DFT results

O/Ru(0001) at θ = 1/4 ML, hcp hollow sites, (2×2), band of the bend of CH bonded to two C and Pt (mixed with the C-C stretch of CH bonded to two C and Pt; the 3rd highest in wavenumber of 5 such; 3 modes per cell) at the reacting site after the step Pt(MeCp)Me3 → C9H15Pt* + H* (Pt(MeCp)Me3 dissociates at a C-H bond of the ring's methyl), cell area 1.0 nm² | PBEsol (remark: not checked against measurements; the product may have lower forms) | infrared intensity (per cell, field normal to the surface) 9.3 km/mol
α-cristobalite SiO2(101) with 4.9 single silanols per nm², band of the Si-O stretch of O bonded to B and Si (mixed with the B-Cl stretch of Cl bonded to B; one mode per cell) at the reacting site after the step O-SiMe3* + BCl3 → O-BCl2* + SiMe3Cl (earlier: SiMe3(NMe2) binds at O-H and loses NMe2 as HNMe2), 1.6 nm² cell | PBEsol (remark: not checked against measurements; the product may have lower forms) | infrared intensity (per cell, field normal to the surface) 0.3 km/mol
β-Si3N4(0001) with 6.0 NH2/nm² and 6.0 NH/nm², band of the rock of CH3 bonded to N (the 2nd highest in wavenumber of 3 such; one mode per cell) at the reacting site after the step N-Hf(NH2)(NMe2)2* + NH3 → N-Hf(NH2)2(NMe2)* + HNMe2 (earlier: Hf(NMe2)4 binds at N-H and loses NMe2 as HNMe2, then NH3 replaces the grafted group's NMe2 with NH2, releasing HNMe2), cell area 1.5 nm² | PBEsol (remark: not checked against measurements; another conformer than in r2SCAN+rVV10; the product may have lower forms) | infrared intensity (per cell, field normal to the surface) 2.3 km/mol
Si(100)-(2×1), with one NH2 and one H on each dimer, and every NH2 on the same side of the row, band of the Si-N stretch of NH bonded to Mo and Si (mixed with the Mo-N stretch of NH bonded to Mo and Si; the lower in wavenumber of 2 such; one mode per cell) at the reacting site after the step N-H* + MoO2Cl2 → N-MoO2Cl* + HCl, 1.2 nm² cell | r2SCAN+rVV10 (remark: not checked against measurements; the product may have lower forms) | infrared intensity (per cell, field normal to the surface) 0.0 km/mol
uncovered (110) face of molybdenum, band of the rock of CH3 bonded to O (2 modes per cell) at the reacting site before the step OMe* → O* + CH3* (earlier: OMe is adsorbed alone), cell area 1.1 nm² | rev-vdW-DF2 (remark: not checked against measurements) | infrared intensity (per cell, field normal to the surface) 0.1 km/mol
hydroxylated monoclinic HfO2(-111), with 2.3 terminal OH and 2.3 bridging OH per nm², band of the Hf-O stretch of OH bonded to two Hf (one mode per cell) at the reacting site before the step O-H* + O-MoO2Cl* → (O)2MoO2* + HCl (earlier: MoO2Cl2 binds at O-H and loses Cl as HCl), 1.3 nm² cell | PBEsol (remark: not checked against measurements; other bonds also changed, which the equation doesn't show; less sure, as it couples to atoms that were held) | infrared intensity (per cell, field normal to the surface) 22 km/mol
hydroxylated α-Al2O3(0001) surface with 15.3 bridging OH groups per nm², band of the rock of CH2 bonded to C and Ru (mixed with the bend of OH bonded to two Al; twist of CH2 bonded to C and Ru; the 3rd highest in wavenumber of 3 such; one mode per cell) at the reacting site after the step Ru(dmbd)(CO)3 → Ru(dmbd)(CO)2* + CO (dmbd = 2,3-dimethylbutadiene), cell area 1.4 nm² | PBEsol (remark: not checked against measurements; the product may have lower forms) | infrared intensity (per cell, field normal to the surface) 0.7 km/mol